When HfZrN2 (space group P4/mmm) is calculated with RPBE, the V/N is 12.1 Å³/atom.